Simulation summary

Within r2SCAN+D3, BaSi2O5 (space group Pnma) (remark: of the electrons alone, at long wavelengths) is found to have a refractive index of 1.63 and a birefringence of 0.0291. In the lab, it shows a refractive index of 1.617 (sanbornite (β, orthorhombic), at 589 nm, single value for biaxial crystal). rock-salt sodium iodide was studied in r2SCAN0 (remark: of the electrons alone, at long wavelengths), where its refractive index equals 1.75 and its birefringence equals 0.000. When it is measured, the refractive index is 1.85 (single crystal).